DFT results

r2SCAN run on Mn4AlSnGe (P4/nmm) finished: E_form = -0.12 eV/atom
r2SCAN+DMFT at 600 K with a fixed double counting run on CaCoSi (P4/nmm), double counting: fixed, bands: r2scan, kelvin: 600 finished: DMFT magnetic-ion character of the band-edge states (lesser of the two edge values, 0 if there is no gap or a broad band defines it) = 0.00 %
r2SCAN+U run on CuMnBO3 (P1) finished: theoretical bandgap energy = 1.75 eV
r2SCAN+U+rVV10 run on CuCoO(AsO4) (Pnnm) finished: average volume per atom = 12.9 A^3/atom
r2SCAN run on HfB (hafnium monoboride) (Cmcm) finished: E_form = -0.78 eV/atom; vs measured: HfB (phase not stated): formation enthalpy -47 kcal/mol (298 K)
r2SCAN run on Bi2O3 (bismuth sesquioxide) (P-3m1) finished: ρ = 10.10 g/cm^3, energy relative to competing phases = 104 meV atom⁻¹, cohesive energy = 3.80 eV/atom; vs measured: Bi2O3 (P21/c): cohesive energy 1735.6 kJ/mol, or 3.5977 eV per atom (298.15 K, enthalpy of atomisation at 298 K); Bi2O3 (α (bismite), P21/c): density 9.371 g/cm³ (298 K, X-ray density)
r2SCAN run on LiMgHf2Ir2AlSn (R3m) finished: ρ = 11.64 g/cm^3, energy relative to competing phases = 35 meV atom⁻¹, cohesive energy = 5.41 eV/atom
r2SCAN+U run on CdSnMo2O6 (R3) finished: largest atomic magnetic moment = 1.80 μB, magnetisation μ0M = 0.00 T, energy of the lowest non-ferromagnetic order relative to the ferromagnetic state = -5 meV per magnetic atom
r2SCAN+rVV10 run on LiBa2BiO(201) surface (P4/mmm) (remark: perhaps lowered by a distortion) finished: surface energy σ = 0.51 J/m^2
HSE06 run on HC(NH2)2FeS2 (P-1) finished: theoretical bandgap energy = 2.78 eV
r2SCAN+rVV10 run on Y2TaTe5 (P6_3/mmc) (remark: the magnetic order is undecided) finished: net spin moment = 0.12 μB per atom
r2SCAN run on Co2Ni4B (P21/c) finished: E_form = -0.11 eV/atom